PBEsol at r2SCAN's lattice gives B on Si's site next to P on Si's site in β-Si3N4 (P63/m) (charge +1, C1 symmetry, local vibrational mode: the highest of 2 found about its light atoms, in a phonon gap) (remark: its lab check passed, but had no case like this; the defect has a further local mode, which wasn't calculated) a harmonic wavenumber for a supercell of 84 lattice sites with single-k-point sampling of 809 cm⁻¹.

harmonic transition-state theory on r2SCAN+rVV10//rev-vdW-DF2 gives the reaction Ni(dmap)* → Ni(CH3N(CH3)CH2C(CH3)O)* + H* on Al-terminated NiAl(100) (dmap: 1-dimethylamino-2-propoxide) (remark: the same calculation in rev-vdW-DF2 missed its lab check on barriers; the barrier may be too low, as DFT didn't follow the whole path) a log10(kf/s⁻¹) at 200 °C of 0.2, a log10(kf/s⁻¹) at 300 °C of 2.6, a log10(kf/s⁻¹) at 400 °C of 4.3 and a common logarithm of the rate constant of the back reaction in s⁻¹ per site, at 300 °C and unit coverages of 3.4.

transition-state theory with Eckart tunneling on ωB97M-V//ωB97X-D3(BJ) predicts that the gas-phase protolysis AlH(CH3)2 + CH3CH2OH → AlH(CH3CH2O)(CH3) + CH4 (remark: this method missed its lab check on rates; overstated, as the saddle lies below the reactants) has a log10 rate constant (cm3 molecule-1 s-1, 100 °C, high-P limit) of -12.4, a log10 rate constant (cm3 molecule-1 s-1, 200 °C, high-P limit) of -12.9, a log10 rate constant (cm3 molecule-1 s-1, 300 °C, high-P limit) of -13.2 and a log10 rate constant (cm3 molecule-1 s-1, 400 °C, high-P limit) of -13.4.

r2SCAN predicts that a V_N–2H complex near the interface of SiO₂ on the polar Al₀.₂₅Ga₀.₇₅N faces (1.3 Å inside Al₀.₂₅Ga₀.₇₅N from interface 1, where its (0001) metal face meets SiO₂) (remark: one site in one model; the passivant doesn't stay bonded at the defect; the defect moves or rebonds away from this site; this method missed its lab check) has a r(N-H) at charge +1 of 1.017 angstrom, an ωe of the N-H stretch, charge state +1 of 3455 cm⁻¹, an anharmonic ν(N-H), q = +1 of 3293 cm⁻¹, a harmonic vibrational frequency of the N-D stretch, charge +1 of 2524 cm⁻¹ and a ν_anh(N-D), charge +1 of 2437 cm⁻¹.

rev-vdW-DF2//r2SCAN+rVV10 gives the reaction Zr(CH3)3* + F* + CH4(g) → Zr(CH3)4* + HF(g) at a top Zr atom (originally bonded to 6 F; already out on the surface, 6.4 Å from its lattice site) on fluorine-terminated m-ZrO₂(1̄11) with a F surface density of 18.0 nm⁻² (1.33 nm² supercell with the surface rebuilt) (remark: not checked against measurements; the surface has many rebuilt forms, and lower ones may exist; the surface is metastable, as it has a lower form) a reaction energy ΔE for taking up the ligand of 3.03 eV.

r2SCAN+rVV10 gives the reaction H* + Br* → HBr(g) (recombinative desorption) at the two atoms of one dimer (Ge-H and Sn-Br) on Ge(001)-(2×1):H surface, apart from the reacting sites (in-plane supercell area 2.56 nm²) (remark: not checked against measurements) an energy of reaction to the separated products of 2.17 eV, a ΔE_rxn (adsorbed products, before desorption) of 1.86 eV and an energy required to desorb the gaseous product of 0.31 eV.

HSE06 gives O_i defect in amorphous In-Ga-Zn oxide, cation ratio In:Ga:Zn = 2:1:3 (at a site where it rests at charge 0 as a peroxide ion, with O bonded to Zn at 1.98 Å, Zn at 2.06 Å, Zn at 2.07 Å, and O bonded to Zn at 1.92 Å, In at 2.20 Å) (remark: a learned potential made the glass; not checked against measurements, and a related check on crystals missed; the RPA puts such levels lower in energy; one site in one model) a charge-state transition level (0/2−) under the CBM of 0.80 eV.

rev-vdW-DF2 gives the band of the bend of OH bonded to Si (the 2nd highest in wavenumber of 3 such; one mode per cell) at the reacting site before the step Mg-O-H* + HfCl4 → Mg-O-HfCl3* + HCl (earlier: MgCp2 binds at O-H and loses Cp as CpH, then H2O replaces the grafted group's Cp with OH, releasing CpH) on (101)-oriented alpha-cristobalite SiO₂ with 4.9 Q3 Si-OH surface sites per nm² (1.6 nm² per periodic cell) (remark: not checked against measurements; other bonds also changed, which the equation doesn't show) a surface-normal component of the infrared intensity per cell of 12 km/mol.

HSE06 predicts that Znᵢ in GaN (neutral charge state) has a minimum zinc–nitrogen separation r_min of 1.99 angstrom, a k_stretch(Zn–N) for the nearest N of 7.8 eV/Å², a Zn–N distance (2nd to 3rd nearest N atoms) of 2.15 angstrom, a radial force constant kr between Zn and each of the 2nd to 3rd closest neighbouring N atoms of 2.9 eV/Å², a minimum zinc–gallium separation r_min of 2.20 angstrom and a k_stretch(Zn–Ga) for the nearest Ga of 13.3 eV/Å².

ωB97M-V/SMD//B3LYP-D4 with no outer waters and a literature proton hydration energy predicts that the acid–base equilibrium [Mn(C₆H₅N₃)(H₂O)₅]²⁺ ⇌ H⁺ + [Mn(C₆H₄N₃)(H₂O)₅]⁺ in aqueous medium (ligand, in any protonation state: benzotriazole) (remark: this method missed its lab check; the method's mean absolute error on like measurements is 4.1 log units; a structure keeps a stray imaginary mode) has a pK_a at 25 °C of 4.6 and a ΔG°_rxn(25 °C) of 26.0 kJ mol⁻¹.

PBEsol gives the band of the Ga-F stretch of F bonded to Ga and W (mixed with the W-O stretch of OH bonded to Ga and W; one mode per cell) at the reacting site before the step O-WF5* + H2O → O-WF4(OH)* + HF (earlier: WF6 binds at O-H and loses F as HF) on a-InGaZnO₄ terminated by OH at an areal density of 6.9 nm⁻² (1.2 nm² per periodic cell) (remark: not checked against measurements; one small patch, and a learned potential made the glass) a surface-normal component of the infrared intensity per cell of 1.0 km/mol.

PBE0-D3(BJ) on r2SCAN+rVV10 geometries gives the reaction Si-N + HCl → Si-Cl + H-N of one molecule with one Si-N bond in amorphous silicon nitride with excess silicon and 13 at.% incorporated H (SiN:H, simulated as Si₅₂N₅₆H₁₆) (for the bond with the lowest-lying transition state identified) (remark: barely checked against measurements; the glass is a bond-switching model; probably about 0.2 eV too low, to judge by coupled cluster on molecules; the attacked bond doesn't fully break) a transition-state energy above the molecule's lowest state beside the bond of 0.18 eV.

r2SCAN-D4//ωB97X-D3(BJ) gives the gas-phase adduct of WO(NH₂)₂Cl₂ with NH₃ preceding protonolysis to WO(NH₂)₃Cl and HCl (total electron spin 0) (remark: not checked against measurements) a ΔH(298 K) relative to separated reactants of -70.5 kJ mol⁻¹.

HSE06 gives O interstitial near the Si(001) interface with HfO₂ (0.9 Å into the amorphous HfO2 from interface 2, the lower (001) face of Si against HfO2, bonded to 1 Hf + 1 Si at charge 0, bonded to 1 Hf + 1 Si at charge -2) (remark: one site in one model; its rebonding leaves an atom further out short of a bond) an integrated spin density in charge state -1 of 1 μB, a length of the shortest bond formed by the O atom, with Si, charge state -1 of 1.689 angstrom, an intrinsic atomic orbital (IAO) partial charge of O in charge state -1 of -0.92 e and a Hirshfeld spin moment of the Si atom carrying the most spin, charge state -1 of 0.51 μB.

HSE06 ΔSCF on r2SCAN+rVV10 geometries gives an N atom (in C4H12N2Sn; bonded to 2 C and Sn) of reacted Sn(NMe2)4 (split into C4H12N2Sn (on Al and N), C2H6N (on Al and N) and C2H6N (on Al)) on bare, unpassivated (101̄0) AlN (adsorption density 0.59 nm⁻²) (remark: its lab check passed, but had no case like this; other products may be lower) a N 1s BE (vs. E_vac of the adsorbate-free surface, one-point calibration to experiment) of 402.01 eV and a ΔEB(N 1s) relative to the substrate line of 0.89 eV.

optB88-vdW//rev-vdW-DF2 predicts that CH₃CH₂OH* dissociation to CH₃CH₂O* + H* on O/Ru(0001) with 9.8 O atoms/nm² (slab cell with a surface area of 1.02 nm²) (remark: not checked against measurements) has a reaction energy at infinite separation of the adsorbed species of 0.46 eV.

HSE06 on r2SCAN geometries gives a Zn atom (bonded to 4 O at 1.94 to 1.99 Å) in Ga-Zn-O in the amorphous phase (Ga:Zn at. ratio 1:1) (pristine structure from quench run 7) (remark: such values missed their lab check; a learned potential made the glass; the sign means little, as η is near 1) a ⁶⁷Zn quadrupole coupling constant (C_Q) of -6.6 MHz.

HSE06 on r2SCAN geometries predicts that an O atom (bonded to 1 In and 2 Ga; to 2 In and 2 Ga without the defect; 2.35 Å from the defect) at an O vacancy (charge +2; the missing O was bonded to 1 In and 2 Ga; nearest metals Ga at 1.9 Å, Ga at 2.1 Å, In at 2.1 Å, In at 3.3 Å and Ga at 3.5 Å) in amorphous In-Ga-Zn-O (In:Ga:Zn = 3:2:1) (remark: such values missed their lab check; a learned potential made the glass; includes a lasting rearrangement of the glass) has a ¹⁷O C_Q of 5.00 MHz.

rev-vdW-DF2 predicts that SiH₃SiH₂* on Si-terminated CoSi₂(111) precovered by PF₃* at 1.8 nm⁻² (slab cell with a surface area of 1.12 nm²) (remark: this method missed its lab check on clean surfaces; an adsorbed state may be short-lived) has a formation energy (reference species: SiH₄(g), H₂(g)) of -0.87 eV.

PBEsol on HSE06 geometries predicts that Se_{O} in baddeleyite (ZrO₂) (charge -1, spin 1/2, on the O site with 3 Zr at a mean 2.09 Å, about C1 symmetry, nucleus: Zr with 7 O at 2.06 to 2.31 Å, 5.59 Å from the atom with the most spin) (remark: not checked against measurements) has a ⁹¹Zr nuclear quadrupole coupling constant (NQCC) of -25.2 MHz.

DD-r2SCAN predicts that Mn_{Si} in 3C-SiC (net magnetization 3 μB (q = 0), 4 μB (q = -1)) (remark: such values missed their lab check) has a vertical PL energy, conduction band electron captured by the defect at q = 0 of 0.49 eV, a vertical optical ionization energy, electron to the conduction band, initial charge state -1 of 1.16 eV, a vertical emission energy for radiative capture of a hole by the defect in charge state -1 of 1.44 eV and a vertical photoionisation energy for hole release from charge state 0 of 2.11 eV.

transition-state theory with Eckart tunneling on r2SCAN-D4//ωB97X-D3(BJ) predicts that the gas-phase reaction Hf(CH3O)(MeCp)2(CH3) + cyclo[OSiH2OSiH2OSiH2] → Hf(OSiH2OSiH2OSiH2(cyclo[C(CH3)CHCHCHCH]))(CH3O)(MeCp)(CH3) (second reactant: a molecular model of a siloxane ring of three Si; surface modeled: silica) (remark: not checked against measurements; a far lower saddle may exist) has a log10 rate constant (cm3 molecule-1 s-1, 100 °C, high-P limit) of -38.3, a log10 rate constant (cm3 molecule-1 s-1, 200 °C, high-P limit) of -33.6, a log10 rate constant (cm3 molecule-1 s-1, 300 °C, high-P limit) of -30.5 and a log10 rate constant (cm3 molecule-1 s-1, 400 °C, high-P limit) of -28.3.

HSE06 predicts that S_{O}–S_{O} in monoclinic HfO₂ (P2₁/c) (charge +1, spin 1/2, on the O site with 3 Hf at a mean 2.08 Å and the O site with 3 Hf at a mean 2.08 Å, about C1 symmetry, nucleus: O with 4 Hf at 2.17 to 2.24 Å, 2.78 Å from the atom with the most spin) (remark: this charge is never the stable one) has an isotropic ¹⁷O hyperfine constant A_iso of -18.8 MHz, an anisotropic ¹⁷O hyperfine coupling constant b (A∥ = a + 2b) of -5.13 MHz, a N↑ − N↓ in the atom's Voronoi cell of 0.035 electrons, a s-orbital spin population in the atom's PAW sphere of 0.002 electrons and a p-orbital spin population in the atom's PAW sphere of 0.025 electrons.

r2SCAN gives cubic SrTiO₃ (Pm-3m) containing 1.0×10²¹ cm⁻³ substitutional Zr on Ti sites (6.25% site fraction) (periodic array of neutral dopants, at the undoped r2SCAN lattice, site symmetry m-3m) (remark: not checked against measurements; forms that distort the whole host were lower) a mean NN distance dNN of Zr of 2.036 angstrom, a Zr off-center displacement of 0.00 angstrom and a mean undoped-host bond length at the substitution site of 1.953 angstrom.